DFT results

| Compound | Symmetry | System | Functional | Remark | Energy of formation [eV] |
|---|---|---|---|---|---|
| Zn₂Cd₃SSe₄ | Cm, no. 8 | neutral selenium interstitial, supercell size: 30 atoms, reference: pure elements | LDA | doubtful: it includes the strain energy of another functional's geometry | 1.34 |
| iridium zinc silicide Ir₄Zn₃Si | I4/mmm, no. 139 | neutral interstitial oxygen atom, supercell size: 32 atoms, reference: pure elements | MACE-MPA-0 (machine-learned potential) | - | 1.45 |
| Hf-Pt-Ga compound Hf₂Pt₉Ga | P4/mmm, no. 123 | neutral platinum-on-hafnium antisite, supercell size: 24 atoms, reference: pure elements | HSE06 | doubtful: it includes the strain energy of another functional's geometry | 5.71 |
| Hf-Nb-Ag compound Hf₂NbAg | P4/mmm, no. 123 | neutral vacancy on the hafnium sublattice, supercell size: 32 atoms, reference: pure elements | MACE-MPA-0 (machine-learned potential) | - | 2.48 |
| InAl2As2Sb | P3m1 | neutral Sb vacancy (next to 4 In), 48-atom cell, from the pure elements | LDA | doubtful: it includes the strain energy of another functional's geometry | 0.99 |
| Mg-Ti-Pd compound Mg₂TiPd₉ | P4/mmm, no. 123 | neutral palladium-on-magnesium antisite, supercell size: 48 atoms, reference: pure elements | PET-OMAD-S (machine-learned potential) | - | 1.72 |
| copper zirconium antimonide CuZr₂Sb₃ | P4̄m2, no. 115 | neutral vacancy on the antimony sublattice (8-fold site), supercell size: 24 atoms, reference: pure elements | PBEsol | - | 3.50 |
| Be-Mo compound Be₁₂Mo | I4/mmm, no. 139 | neutral vacancy on the beryllium sublattice (14-fold site), Mo-rich limit, 52-atom supercell | r²SCAN+SOC | doubtful: it includes the strain energy of another functional's geometry | 1.36 |
| indium gallium aluminum phosphide InGa₂AlP₄ | I4̄, no. 82 | neutral vacancy on the aluminum sublattice, supercell size: 40 atoms, reference: pure elements | SevenNet-0 (machine-learned potential) | - | 3.26 |
| Sn5Ge3Si4 | P1 | neutral Ge vacancy (next to 2 Si and 2 Sn), 24-atom cell, from the pure elements | r2SCAN | doubtful | 1.28 |
| Sr-Ag-Al-Sn compound Sr₂Ag₃AlSn₄ | P4̄m2, no. 115 | neutral silver-on-tin antisite (site 1 of 3), supercell size: 30 atoms, reference: pure elements | PET-MAD-S 1.6 (machine-learned potential) | - | 0.31 |
| Y-Ru-Ga compound Y₃Ru₃Ga₈ | C2/m, no. 12 | neutral gallium interstitial, supercell size: 28 atoms, reference: pure elements | PET-OMAD-S (machine-learned potential) | - | 1.20 |